r2SCAN+rVV10 predicts that the band of the umbrella of CH3 bonded to Si (3 modes per cell) at the reacting site before the step O-SiMe3* + HfCl4 → O-HfCl3* + SiMe3Cl (earlier: SiMe3(NMe2) binds at O-H and loses NMe2 as HNMe2) on hydroxylated (101) face of α-cristobalite SiO₂ with 4.9 OH nm⁻² present as single silanols (supercell cross-section 1.6 nm²) (remark: not checked against measurements) has a per-cell infrared absorption intensity for light polarized normal to the surface of 19 km/mol.